Computed values

Q: What does B3LYP-D4/C-PCM with no outer waters give for aqueous [TeOF4(OH)]⁻ (octahedral, singlet)?
A: The highest harmonic wavenumber is 3700 cm-1.

Q: What does B2GP-PLYP-D3(BJ)//ωB97X-D3(BJ) give for the electron-induced heterolytic cleavage VOBr₃ → VBr₃⁺ + O⁻ in the gas phase (remark: not checked against measurements)?
A: The thermochemical threshold energy at 0 K is 13.70 eV.

Task: estimate the RPBE-D3//r2SCAN+rVV10 result for AlMe3 adsorbed on chlorinated monoclinic HfO2(-111), with 2.3 terminal Cl and 6.9 bridging Cl per nm² (coverage 0.76 per nm², intact) (remark: not checked against measurements).
Answer: adsorption energy (against half a free Al2Me6 molecule) -0.13 eV

Q: What does CCSD(T)//PBE0-D3(BJ) give for the gas-phase reaction InMe3 + H2S → InMe2(SH) + CH4 (remark: not checked against measurements; the barrier from the reactants' complex may be much higher)?
A: The activation enthalpy at 298 K (one step, from separated reactants) is 42.7 kJ/mol.

Task: estimate the r²SCAN result for an unsupported (0001) film with a thickness of 1.71 nm, made of Ru (P6₃/mmc) (8 atomic layers).
Answer: relaxed interlayer spacing (layers 1 and 2 from the top) 2.050 Å, relaxed interlayer spacing (layers 2 and 3 from the top) 2.139 Å and relaxed interlayer spacing (layers 3 and 4 from the top) 2.136 Å

Q: What does ωB97M-V//ωB97X-D3(BJ) give for the gas-phase dissociation Sn(nBu)Cl3⁺ → SnCl3⁺ + nBu (remark: not checked against measurements)?
A: The dissociation energy at 0 K is 1.78 eV.

Task: estimate the RPBE//rev-vdW-DF2 result for CH2CH adsorbed on Mo/N-terminated β-Mo2N(001) (remark: the same calculation in rev-vdW-DF2 missed its lab check).
Answer: formation energy (against CH4(g) and H2(g)) 2.31 eV

Q: What does ωB97M-V/C-PCM//B3LYP-D4 give for aqueous-phase Ta–O bond scission in the Ta₂O₅ cluster model TaO(OH)₂-OTaO(OH)₂ by HO₂⁻ without O–O cleavage in the anion (3 further explicit waters, etchant at 1 mol/L, an alternative to the lowest path found, a path on which the metal first binds the new group) (remark: this method missed its lab check; rough, as a constrained structure stands in for a saddle; the metal has fewer neighbors than in many solids, so may react far more easily than its film; the metal may hold too few waters; ωB97M-V's barriers on metals are below measured ones; forms with a further bridge, which can be much lower, were left out)?
A: The Gibbs energy barrier at 25 °C (largest rise from the reactants or any minimum reached first) is 70.5 kJ/mol.

Q: What does r²SCAN give for a Zn atom (bonded to 4 O; 3.19 Å from the defect) (the higher in coupling of 2 such) at an O vacancy holding two H (charge +2; as one H on metal and a hydroxyl; the missing O was bonded to 3 Zn; nearest metals Zn at 1.8 Å, Zn at 2.2 Å, Zn at 2.5 Å, Zn at 3.2 Å and In at 3.7 Å) in a-InGaZnO₄ (cooling rate 270 K/ps) (remark: such values missed their lab check; a learned potential made the glass)?
A: The quadrupole coupling C_Q of ⁶⁷Zn is 25.1 MHz and the field-gradient asymmetry η is 0.32.

Task: estimate the r2SCAN+rVV10//rev-vdW-DF2 result for the reaction acac* + CH3CH2OH* → Hacac* + CH3CH2O* on Ir(111) (Hacac: acetylacetone (enol), acac: acetylacetonate) (remark: the same calculation in rev-vdW-DF2 missed its lab check; the saddle is only one stage's, and another may be higher; DFT didn't follow the whole path; the top lies below the separated reactants or products).
Answer: activation barrier from the separately adsorbed reactants -0.12 eV

Q: What does r2SCAN+rVV10 give for the reaction MoOF4 → MoOF3* + F* at a full inhibitor layer of bis(dimethylamino)dimethylsilane (bound by SiMe2(NMe2)2 + H* → SiC4H12N* + C2H7N; 2.1 per nm²), less one molecule per cell, on amorphous SiO2 with 4.1 OH per nm² (1.45 nm² cell) (remark: one patch of a glass that a learned potential made; the reference layer relaxed to a lower form; the slab has a lower form)?
A: The reacting Mo-O distance at the transition state is 1.93 Å, the reacting F-Si distance at the transition state is 1.65 Å, the reacting Mo-F distance at the transition state is 2.41 Å and the reacting O-Si distance at the transition state is 2.38 Å.

Task: estimate the PBEsol on HSE06 geometries result for interstitial P in zinc-blende InP (F-43m) (charge 0, spin 1/2, about Cs symmetry, nucleus: In with 5 P at 2.53 to 2.93 Å, 2.93 Å from the atom with the most spin, mean of 2 alike).
Answer: net spin on the atom (in its Voronoi cell) 0.020 electrons

Q: What does harmonic transition-state theory on rev-vdW-DF2 give for the reaction Ti(N(CH3)2)2Cl2* + Si* → Ti(N(CH3)2)2Cl* + SiCl* on Si-terminated C54-TiSi2(111) (remark: this method missed its lab check on barriers; the surface itself rearranges; the barrier may be too low, as DFT didn't follow the whole path)?
A: The log10 of the forward rate constant in s⁻¹ (200 °C, per site at unit coverages) is 5.2, the log10 of the forward rate constant in s⁻¹ (300 °C, per site at unit coverages) is 6.6 and the log10 of the forward rate constant in s⁻¹ (400 °C, per site at unit coverages) is 7.6.

Task: estimate the RPBE on rescaled r2SCAN geometries (VASP) result for aluminum replacing silver at the intrinsic stacking fault on the (111) plane in Ag (Fm3̄m) (relative to its site in the bulk) (remark: not checked against measurements).
Answer: site energy (1.2 Å from the fault's middle, in hexagonal stacking) -0.009 eV and site energy (3.6 Å from the fault's middle, in cubic stacking) 0.004 eV

Q: What does HSE06 + Boltzmann transport with a constant mean free path give for FeSi-type PtAl (r2SCAN structure) (remark: not checked against measurements)?
A: The transverse orbital magnetoresistance Δρ/ρ (averaged over three axes, with field times mean free path at 100 T nm) is 1.5 %, the transverse orbital magnetoresistance Δρ/ρ (averaged over three axes, with field times mean free path at 1000 T nm) is 73 %, the longitudinal orbital magnetoresistance Δρ/ρ (averaged over three axes, with field times mean free path at 100 T nm) is 0.37 % and the longitudinal orbital magnetoresistance Δρ/ρ (averaged over three axes, with field times mean free path at 1000 T nm) is 11 %.

Q: What does RPBE give for I/Rh(111) at 0.25 ML coverage (remark: the added element's arrangement is assumed)?
A: The work function is 4.2 eV.